{"compound": "TiTaAl6", "space_group": "P4/mmm, tetragonal", "system": "neutral Ti vacancy, simulation box of 32 atoms", "method": "DFT (PBEsol)", "density of states N(E) averaged over approximately EF ± 0.4 eV [states/eV per atom]": 0.318}
{"compound": "GeSi2O6", "space_group": "C2", "method": "DFT (PBEsol)", "lattice parameter a [Å]": 8.665, "b-axis length [Å]": 4.932, "unit cell dimension c [Å]": 5.511, "volumetric mass density [g/cc]": 3.170, "average nearest-neighbor distance [Å]": 1.639, "average nearest-neighbor distance around Ge (CN = 4) [Å]": 1.741}
{"compound": "TaMnFe4", "space_group": "P63mc, hexagonal", "system": "substitutional Hf on the Ta site, dopant: Hf, 16.7%", "method": "DFT (PBEsol)", "density of states N(E) averaged over approximately EF ± 0.4 eV [states/eV per atom]": 1.206, "spin polarization around the Fermi energy [%]": -6.37, "net μ_spin per cell [μ_B]": 47.18, "largest local magnetic moment (spin contribution) [μ_B]": 3.045}
{"compound": "(11-20)-oriented TlAlPAs surface", "space_group": "P3m1, trigonal", "system": "slab thickness = 10.3 Å", "method": "WC", "valence band maximum below the vacuum level [eV]": 4.9}
{"compound": "Mn3Ir", "system": "slab cut parallel to the (0001) plane, roughly 8 angstroms thick", "method": "DFT (PBE)", "calculated energy band gap [eV]": 0.0}
{"compound": "Li3Bi", "system": "(0001) film, about 8 Å thick, with Ag for the outermost Li", "method": "r2SCAN meta-GGA", "electron work function [eV]": 3.2}
{"compound": "CuPt-ordered InGaSb2", "space_group": "R3m", "system": "(11-20) surface, 6.8 Å film", "method": "DFT (PBE)", "E_surf [J m-2]": 0.4}
{"compound": "(11-20)-oriented Sc2InAlN4 surface", "space_group": "R-3m, rhombohedral", "system": "slab thickness = 7.9 Å", "method": "DFT-LDA", "EA [eV]": 3.3}
{"compound": "KLuF4", "space_group": "R-3m, rhombohedral", "system": "neutral Lu vacancy, simulation box of 24 atoms", "method": "DFT (PBEsol)", "average outward breathing displacement of the defect's nearest neighbours [Å]": -0.069, "maximum change in position of a host atom [Å]": 1.694}
{"compound": "(100)-oriented PtNiAl2 surface", "space_group": "Pmn21, orthorhombic", "system": "slab thickness = 8.3 Å", "method": "DFT (PBE)", "density of states N(E) averaged over approximately EF ± 0.2 eV [states/eV per atom]": 0.450}
{"compound": "VS2", "space_group": "P63/mmc", "system": "sheet, 1 layer", "method": "DFT-LDA", "remark": "doubtful", "electron work function [eV]": 6.3}
{"compound": "(010)-oriented ScInS3 surface", "space_group": "Cm, monoclinic", "system": "slab thickness = 3.8 Å", "method": "DFT (PBE)", "EA [eV]": 4.2}